Calculated properties

At the SevenNet-0 (machine-learned potential) level, LaErPAs (R3m, #160) shows a B_0 of 74 GPa.